Calculated properties

Task: estimate the rev-vdW-DF2 result for Rh(CH3C(O)CC(CH3)O)(acac)2 adsorbed on Al/Rh-terminated RhAl(110) (acac: acetylacetonate) (remark: the surface itself rearranges; close to its periodic image, so may depend on the cell's size).
Answer: q_ads (Bader) -3.71 e, work function shift on adsorption at 1 adsorbate per 1.77 nm² -1.44 eV and harmonic ν_max of the adsorbate 3117 1/cm

Task: estimate the rev-vdW-DF2 result for the SiH2N(C(CH3)(NCH(CH3)2))(CH(CH3)2) surface species on (100)-oriented, Co/Si-terminated CoSi.
Answer: q_ads (Bader) -0.17 e, work function shift on adsorption at 1 adsorbate per 1.56 nm² -0.98 eV and harmonic ν_max of the adsorbate 3125 1/cm

Task: estimate the rev-vdW-DF2 result for surface-bound HCO on silicon-terminated TaSi2(10-12).
Answer: q_ads (Bader) -1.85 e, work function shift on adsorption at 1 adsorbate per 1.53 nm² -0.08 eV and harmonic ν_max of the adsorbate 2995 1/cm

Q: What does rev-vdW-DF2 give for adsorbed Mo(cyclo-C(CHCH3)CHCHCHCHCH) on the (110) facet of molybdenum?
A: The q_ads (Bader) is -1.39 e, the work function shift on adsorption at 1 adsorbate per 1.12 nm² is -1.11 eV and the harmonic ν_max of the adsorbate is 3071 1/cm.

Q: What does r2SCAN+rVV10 give for SiH4 adsorbed on Cu(100), with half a layer of Cl in fourfold hollows (c(2×2)) (molecular adsorption, coverage 0.99 nm⁻²)?
A: The adsorbate net charge from Bader analysis is 0.00 e and the work function change upon adsorption is 0.01 eV.

Task: estimate the rev-vdW-DF2 result for SiSiSi adsorbed on the Ru (10-15) facet (remark: an adsorbate's atoms are at most weakly bonded to each other; some starts fell apart, so it may be short-lived).
Answer: q_ads (Bader) 0.87 e, work function shift on adsorption at 1 adsorbate per 1.35 nm² 0.13 eV and harmonic ν_max of the adsorbate 285 1/cm

Q: What does rev-vdW-DF2 give for atomic H adsorbed on Ni/Si-terminated NiSi(111) precovered with 13.0 Si per nm² (1.16 nm² cell)?
A: The q_ads (Bader) is -0.63 e, the adsorption-induced work function change is -0.05 eV and the harmonic ν_max of the adsorbate is 2027 1/cm.

Task: estimate the r2SCAN+rVV10 result for aniline on the clean Rh(111) surface (molecular adsorption, coverage 1.01 nm⁻²).
Answer: adsorbate net charge from Bader analysis -0.12 e and work function change upon adsorption -1.53 eV

Task: estimate the r2SCAN+rVV10 result for H2S on the fully Si–CH3 terminated Si(111) surface (molecular adsorption, coverage 0.87 nm⁻²).
Answer: adsorbate net charge from Bader analysis 0.00 e and vacuum level shift ΔE_vac due to adsorption -0.02 eV

Q: What does r2SCAN+rVV10 give for TaCl5 adsorbed on bare W(110) (coverage 0.88 per nm², intact) (remark: partly dissociated, with a bond stretched by over 18%; at best metastable, as a reacted form is lower in r2SCAN+rVV10)?
A: The adsorbate net charge from Bader analysis is -1.30 e and the work function change upon adsorption is 0.05 eV.

Task: estimate the r2SCAN+rVV10 result for MeSO3H adsorbed on TiN(111), with a full layer of O in the places of the next N, and H on one O in three (coverage 1.08 per nm², intact) (remark: an idealized termination; at best metastable, as a reacted form is lower in r2SCAN+rVV10).
Answer: adsorbate net charge from Bader analysis -0.04 e and work function change upon adsorption 1.17 eV

Q: What does r2SCAN+rVV10 give for CH4/hydroxylated bixbyite In2O3(111), bridging OH density 3.4 nm⁻² (molecular adsorption, coverage 0.56 nm⁻²)?
A: The adsorbate net charge from Bader analysis is -0.01 e and the vacuum level shift ΔE_vac due to adsorption is -0.04 eV.

Q: What does r2SCAN+rVV10 give for TiCl4 adsorbed on GaN(0001), with three F for every four top Ga atoms (coverage 0.95 per nm², intact) (remark: partly dissociated, with a bond stretched by over 18%; the slab has an unscreened polarization field; a bond of the surface opens)?
A: The adsorbate net charge from Bader analysis is 0.30 e and the vacuum level shift ΔE_vac due to adsorption is 0.06 eV.

Task: estimate the r2SCAN+rVV10 result for COS adsorbed on the clean, buckled-dimer Ge(100)-p(2×2) surface (molecular adsorption, coverage 0.78 nm⁻²).
Answer: adsorbate net charge from Bader analysis -0.73 e and vacuum level shift ΔE_vac due to adsorption 0.54 eV

Q: What does r2SCAN+rVV10 give for CF2 on chlorinated monoclinic HfO2(-111) with 2.3 singly coordinated (terminal) and 6.9 bridging Cl per nm² (molecular adsorption, coverage 0.76 nm⁻²) (remark: at best metastable, as a reacted form is lower in r2SCAN+rVV10)?
A: The adsorbate net charge from Bader analysis is -0.06 e and the vacuum level shift ΔE_vac due to adsorption is -0.20 eV.

Q: What does rev-vdW-DF2 give for Ta(HN(CH3)2)N adsorbed on N-terminated ε-TaN(10-11)?
A: The q_ads (Bader) is -0.36 e, the work function shift on adsorption at 1 adsorbate per 1.12 nm² is -0.95 eV and the harmonic ν_max of the adsorbate is 3139 1/cm.